Task: estimate the PET-OMat-S (machine-learned potential) result for a K dopant on a Cs site in CsRbZn2P2 (space group P-3m1) (sublattice concentration 1/4).
Answer: energy of substitution -0.05 eV

Q: What does HSE06+D3(BJ) give for a Cl dopant on a Se site (site 2 of 2) in InGa5Se2S4 (space group Cm) (sublattice concentration 1/6) (remark: doubtful: it includes the strain energy of another functional's geometry)?
A: The energy of substitution is 1.43 eV.

Q: What does rVV10 give for Se substituting for Te in Sr2TeI2 (space group P-3m1) (1 in 7)?
A: The energy of substitution is -0.57 eV.

Q: What does HSE06 give for a W dopant on a Nb site (site 3 of 4) in ordered Ta0.375Nb0.625P (space group Amm2) (sublattice concentration 1/10) (remark: doubtful: it includes the strain energy of another functional's geometry)?
A: The energy of substitution is 1.36 eV.

Task: estimate the r²SCAN result for a Na dopant on a Cu site (site 2 of 2) in famatinite-type Cu3AsSe4 (sublattice concentration 1/15).
Answer: energy of substitution -0.97 eV

Q: What does r2SCAN+rVV10 give for a Rh dopant on a Nb site in ferroelectric LiNbO3 (space group R3c) (sublattice concentration 1/8) (remark: doubtful: it includes the strain energy of another functional's geometry)?
A: The energy of substitution is 8.98 eV.

Task: estimate the r²SCAN result for a Cd dopant on a Ti site in hexagonal TiB2 (sublattice concentration 1/8).
Answer: energy of substitution 6.88 eV

Q: What does PET-OMat-S+D3(BJ) (machine-learned potential) give for a S dopant on an I site (site 2 of 3) in ordered TiBr0.5I2.5 (space group Amm2) (sublattice concentration 1/20)?
A: The energy of substitution is -0.09 eV.

Q: What does SG4 give for a Si dopant on an In site (site 3 of 7) in In7NP6 (space group Cm) (sublattice concentration 1/21) (remark: doubtful: it includes the strain energy of another functional's geometry)?
A: The energy of substitution is 0.28 eV.

Task: estimate the PBEsol result for a vanadium dopant on an Ag site in AgAlO2 (space group P6_3/mmc) (sublattice concentration 1/8).
Answer: energy of substitution 0.54 eV

Q: What does r²SCAN give for a Ga dopant on an In site in Mg3Pd4In2 (space group P-3m1) (sublattice concentration 1/8)?
A: The energy of substitution is -0.01 eV.

Task: estimate the vdW-DF2 result for Pt substituting for In in In2S3 (space group R-3c) (1 in 12) (remark: doubtful: it includes the strain energy of another functional's geometry).
Answer: energy of substitution 1.28 eV

Q: What does r²SCAN give for Ga substituting for Cu in stannite Cu2CdGeSe4 (space group I-42m) (1 in 8)?
A: The energy of substitution is 1.01 eV.

Q: What does MACE-MPA-0 (machine-learned potential) give for Ge substituting for Pb in Sr4HgPb2 (space group R-3m) (1 in 8)?
A: The energy of substitution is 0.14 eV.

Q: What does r²SCAN give for a Ta dopant on a Nb site (15-fold site) in Nb5AlSn2 (space group C2/c) (sublattice concentration 1/20)?
A: The energy of substitution is 0.23 eV.

Q: What does PBEsol give for an Au dopant on a Mg site in Rb2MgMnF6 (space group Fm-3m) (sublattice concentration 1/4)?
A: The energy of substitution is 7.97 eV.

Q: What does HSE06 give for a Nb dopant on a Zr site (8-fold site) in Zr5Ge4 (space group P6_3/mcm) (sublattice concentration 1/20)?
A: The energy of substitution is 0.25 eV.

Task: estimate the PBEsol result for Hf substituting for Y in YScO3 (space group Pnma) (1 in 8) (remark: doubtful: the cell isn't fully relaxed).
Answer: energy of substitution 2.71 eV

Task: estimate the PBEsol result for a Mn dopant on a Ti site in Tl2InTiCl6 (space group R-3) (sublattice concentration 1/4).
Answer: energy of substitution 1.67 eV

Q: What does rVV10 give for a Zn dopant on a Bi site (site 3 of 3) in Bi3InS6 (space group Cm) (sublattice concentration 1/9)?
A: The energy of substitution is 0.51 eV.

Q: What does PBEsol give for a Pd dopant on an As site in CdAs2 (space group I4_122) (sublattice concentration 1/16)?
A: The energy of substitution is 1.34 eV.

Task: estimate the PBEsol result for a Pt dopant on a Ni site (next to 4 Al, 4 Ni, 2 Ru and 4 Ti) in Ti2Ru3Ni2Al3 (space group P4mm) (sublattice concentration 1/8).
Answer: energy of substitution -0.97 eV

Task: estimate the HSE06 result for an Ag dopant on a Cu site in Cu2Cr3SbS8 (space group R-3m) (sublattice concentration 1/4) (remark: doubtful: it includes the strain energy of another functional's geometry).
Answer: energy of substitution 0.69 eV

Q: What does PET-OMat-S (machine-learned potential) give for a Br dopant on a Te site in NpTe (space group Fm-3m) (sublattice concentration 1/16)?
A: The energy of substitution is 0.45 eV.